Crystal, Space group, Case, Theory, Remark, Result
α-Al2O3, R-3c, "C on Al's site next to a vacancy of Al, charge +1, spin 3/2, about C1 symmetry, nucleus: C with 3 O at 1.28 to 1.29 Å, part of the defect, 6.51 Å from the atom with the most spin", r2SCAN on HSE06 geometries, a state with opposed spins is lower; the ground state is unsure, net spin on the atom (in its Voronoi cell) -0.001 electrons
monoclinic ZrO2, -, "F on the O site, charge 0, spin 1/2, on the O site with 3 Zr at a mean 2.09 Å, about C1 symmetry, nucleus: F with 3 Zr at 2.19 to 2.28 Å and 1 O at 2.49 Å, part of the defect, 2.22 Å from the atom with the most spin", DFT-HSE06, -, net spin on the atom (in its Voronoi cell) 0.011 electrons; net p spin on the atom (in its PAW sphere) 0.001 electrons
4H-SiC, -, "Ni at an interstitial site, 4H polytype, charge +2, spin 1, about C3v symmetry, nucleus: Si with 4 C at 1.87 to 1.93 Å, 3.78 Å from the atom with the most spin, mean of 3 alike", r2SCAN on HSE06 geometries, -, net spin on the atom (in its Voronoi cell) 0.011 electrons
ZnO, -, "Zn vacancy defect, charge -1, spin 1/2, about Cs symmetry, nucleus: Zn with 4 O at 1.96 to 1.98 Å, 4.82 Å from the atom with the most spin, mean of 2 alike", r2SCAN on HSE06 geometries, -, net spin on the atom (in its Voronoi cell) 0.003 electrons
baddeleyite-type HfO2, -, "H at an interstitial site neighboring H at an interstitial site, charge +1, spin 1/2, about C1 symmetry, nucleus: Hf with 7 O at 2.05 to 2.24 Å, 3.33 Å from the atom with the most spin", PBEsol on HSE06 geometries, this charge is never the stable one, net spin on the atom (in its Voronoi cell) 0.039 electrons
Si, -, "In at a substitutional site neighboring Zn at a substitutional site, charge 0, spin 1/2, about Cs symmetry, nucleus: Si with 4 Si at 2.36 to 2.37 Å, 3.82 Å from the atom with the most spin, mean of 2 alike", r2SCAN on HSE06 geometries, the cell is far too small for this state, net spin on the atom (in its Voronoi cell) 0.015 electrons
zinc-blende GaAs, F-43m, "Cl on As's site, charge +1, spin 1/2, about C3v symmetry, nucleus: Ga with 4 As at 2.45 Å, 4.0 Å from the atom with the most spin, mean of 3 alike", DD-PBE0 on HSE06 geometries, this charge is never the stable one, net spin on the atom (in its Voronoi cell) 0.028 electrons
β-Si3N4, -, "Cr on the Si site, charge 0, spin 1, about Cs symmetry, nucleus: Si with 4 N at 1.73 to 1.74 Å, 2.98 Å from the atom with the most spin", DFT-HSE06, -, net spin on the atom (in its Voronoi cell) 0.005 electrons; net s spin on the atom (in its PAW sphere) 0.002 electrons; net p spin on the atom (in its PAW sphere) 0.004 electrons; net d spin on the atom (in its PAW sphere) 0.001 electrons
GaP, -, "Ga vacancy defect neighboring a P vacancy defect, charge +2, spin 1, about Cs symmetry, nucleus: P with 3 Ga at 2.35 to 2.36 Å, 3.67 Å from the atom with the most spin, mean of 2 alike", r2SCAN on HSE06 geometries, -, net spin on the atom (in its Voronoi cell) 0.390 electrons
α-quartz SiO2, P3221, "B on Si's site next to P on Si's site, charge +1, spin 1/2, about C1 symmetry, nucleus: P with 4 O at 1.51 to 1.54 Å, part of the defect, 3.87 Å from the atom with the most spin", DD-PBE0 on HSE06 geometries, -, net spin on the atom (in its Voronoi cell) 0.000 electrons
rutile SnO2, -, "N on the O site, charge +2, spin 1/2, about C1 symmetry, nucleus: Sn with 6 O at 2.04 to 2.09 Å, 4.31 Å from the atom with the most spin", DFT-HSE06, this charge is never the stable one, net spin on the atom (in its Voronoi cell) 0.000 electrons
Si2N2O, Cmc21, "C on the N site neighboring a N vacancy defect, charge -1, spin 1/2, about C1 symmetry, nucleus: Si with 1 O at 1.66 Å, 1 N at 1.75 Å and 1 C at 1.76 Å, 2.99 Å from the atom with the most spin", r2SCAN on HSE06 geometries, -, net spin on the atom (in its Voronoi cell) 0.165 electrons